Computed values

We ran r2SCAN meta-GGA on CaRuO2Se in No. 123 (at a pressure of 15 GPa) and found that its DOS near EF (about ±0.2 eV) is 0.572 states/eV per atom.
We ran SCAN on PdLiAl4 in No. 166 (at a pressure of 7.5 GPa) and found that its DOS near EF (about ±0.2 eV) is 0.332 states/eV per atom.
We ran DFT-LDA on LiAg7 in No. 225 (+1.5% shear deformation between [001] and [110]) (remark: doubtful: the k-mesh, or the interpolation on it, may be too coarse) and found that its DOS near EF (about ±0.2 eV) is 0.289 states/eV per atom.
We ran WC on CsCl-type cobalt monosilicide and found that its DOS near EF (about ±0.2 eV) is 0.890 states/eV per atom, its ⟨vF⟩ is 2.540 10⁵ m/s, its degree of spin polarisation around EF is -54.30 % and its largest single-site spin moment (m_max) is 0.490 μB.
When Ni3Pt in Fm-3m is calculated with DFT (PBEsol), the DOS near EF (about ±0.2 eV) is 1.809 states/eV per atom, the ⟨vF⟩ is 2.160 10⁵ m/s, the degree of spin polarisation around EF is -44.34 % and the largest single-site spin moment (m_max) is 0.583 μB.
We ran DFT (PBEsol) on LiSr4Mg in No. 97 and found that its DOS near EF (about ±0.2 eV) is 1.123 states/eV per atom.
When a sheet of ReMoSe4 is calculated with r2SCAN meta-GGA, the DOS near EF (about ±0.2 eV) is 0.504 states/eV per atom.
When Cu2Tl2SSe3 in C2 is calculated with PBE+D3(BJ) (remark: doubtful), the DOS near EF (about ±0.2 eV) is 0.077 states/eV per atom.
When TiPtAl2 in Fm-3m (+1% uniaxial strain along [110]) is calculated with LAK, the DOS near EF (about ±0.2 eV) is 0.398 states/eV per atom, the ⟨vF⟩ is 4.867 10⁵ m/s, the degree of spin polarisation around EF is 78.53 % and the largest single-site spin moment (m_max) is 1.581 μB.
We ran AM05 on PbSnSbCl in No. 38 and found that its DOS near EF (about ±0.2 eV) is 0.328 states/eV per atom and its ⟨vF⟩ is 7.053 10⁵ m/s.
We ran DFT (PBE) on SrCaHfAlO6 in No. 216 and found that its DOS near EF (about ±0.2 eV) is 0.457 states/eV per atom.
When ZrCd2 in No. 139 ((001) in-plane biaxial strain of -1.5%) is calculated with DFT (PBE), the DOS near EF (about ±0.2 eV) is 0.659 states/eV per atom, the ⟨vF⟩ is 5.380 10⁵ m/s and the avg. in-plane stress (+ = tension) is -1.389 GPa.